Computed values

Task: estimate the r2SCAN result for MnFeAl$_2$ (I$\bar{4}$m2) (remark: doubtful: it includes the strain energy of another functional's geometry).
Answer: formation energy -0.27 eV/atom

Task: estimate the OFR2 result for RbKSc$_2$As$_2$O (I4mm) (remark: doubtful: it includes the strain energy of another functional's geometry).
Answer: formation energy -1.60 eV/atom

Task: estimate the r2SCAN result for Ge$_5$Si (C2/m).
Answer: formation energy 0.01 eV/atom

Q: What does LDA give for Rb2PdSSe (Cm) (remark: doubtful: it includes the strain energy of another functional's geometry)?
A: The formation energy is -1.03 eV/atom.

Q: What does HSE06 give for Hf$_3$TaPt$_4$Si$_4$ (Pm)?
A: The formation energy is -1.15 eV/atom.

Q: What does SevenNet-l3i5 (machine-learned potential) give for BaSr$_8$Ca$_4$ (I4/m)?
A: The formation energy is 0.01 eV/atom.

Q: What does r2SCAN give for Ti$_2$In$_3$ (P4/m)?
A: The formation energy is -0.21 eV/atom.

Task: estimate the PBEsol result for LaYO$_3$ (R$\bar{3}$).
Answer: formation energy -3.55 eV/atom

Task: estimate the PBEsol result for Mg$_3$NiIn$_3$Ge$_2$ (P$\bar{6}$2m).
Answer: formation energy -0.14 eV/atom

Q: What does rev-vdW-DF2 give for TaPtSe$_3$Te (Cm) (remark: doubtful: it includes the strain energy of another functional's geometry)?
A: The formation energy is -0.44 eV/atom.

Task: estimate the AM05 result for Sc$_4$Ni$_4$GaSi$_3$ (P2/m) (remark: doubtful: it includes the strain energy of another functional's geometry).
Answer: formation energy -0.79 eV/atom

Task: estimate the PET-OMat-S (machine-learned potential) result for ZrV$_3$Co$_2$ (Fmm2).
Answer: formation energy -0.05 eV/atom